At the r2SCAN level, a ScSi contact to Ga<sub>2</sub>AsSb(001) shows an interface energy of -0.728 J/m2.

At the r²SCAN+rVV10 level, the tetragonal MoSi<sub>2</sub>(001)/cubic MgAl<sub>2</sub>O<sub>4</sub>(110) interface shows a minimum interfacial distance of 1.67 Å and an interface dipole potential of 0.700 eV.